Zn2TeSe (space group R3m) by r2SCAN+rVV10 → electron mass (in the ab plane) 0.14 m_e, electron mass (along c) 0.15 m_e
ZrTi6Bi6 (space group P6/mmm, No. 191) by r²SCAN → interband ε2 (0.5 eV) 41, interband ε2 (0.75 eV) 52, interband ε2 (1 eV) 43, interband ε2 (1.25 eV) 28, interband ε2 (1.5 eV) 23, interband ε2 (2 eV) 20
La3Pd4In7 (space group C2/m, No. 12) by r²SCAN → nearest neighbours (Pd–In) 2.69 Å, nearest neighbours (La–Pd) 3.13 Å
BaYRh4 (space group F-43m, No. 216) by r²SCAN → states at the Fermi level per eV per atom of its element (Ba 5d) 0.22, states at the Fermi level per eV per atom of its element (Y 4d) 0.22, states at the Fermi level per eV per atom of its element (Rh 4d) 0.88
Cs2ZnV3F12 (space group R-3m, No. 166) by r2SCAN+U → field gradient Vzz (Cs) 0.50 ×10²¹ V/m², field gradient's asymmetry (Cs) 0.00, quadrupole coupling size (Cs) 0.042 MHz, highest NQR line (Cs) 0.009 MHz, field gradient Vzz (Zn) 1.06 ×10²¹ V/m², field gradient's asymmetry (Zn) 0.00
Ca5Pd2Au (space group I4/mcm, No. 140) by r²SCAN → electrons outside the atoms per formula unit 0.09
Sn4GeS5 (space group I4, No. 79), 119Sn Mössbauer spectrum by r²SCAN → isomer shift against CaSnO3 or SnO2 (Sn) 3.75 mm/s, quadrupole splitting (Sn) -0.44 mm/s, field gradient Vzz (Sn) 4.90 ×10²¹ V/m², field gradient's asymmetry (Sn) 0.75
Eu2Re6S11 (space group R-3c) by r²SCAN → bulk modulus 64 GPa
Y4GaAl12 (space group Im-3m, No. 229) by r²SCAN → nearest neighbours (Al–Al) 2.72 Å, nearest neighbours (Ga–Al) 2.72 Å, nearest neighbours (Y–Al) 3.08 Å
C11H11IN2O2 (space group P-1, No. 2) by r2SCAN+rVV10 → electron density of states mass 5.9 m_e, effective density of conduction states at 300 K 3.6e+20 per cm³, distance to the next conduction band 0.10 eV, hole mass 3.2 m_e, hole density of states mass 5.7 m_e, effective density of valence states at 300 K 3.4e+20 per cm³
K3BaAc2O6 (space group C2/m, No. 12) by r²SCAN → resistivity times mean free path along worst axis 246 ×10⁻¹⁶ Ω m², spin polarisation of current -100 %
C10H10CdCl2N2S2 (space group Fdd2, No. 43) by r2SCAN+rVV10 → volume 12.7 Å³/atom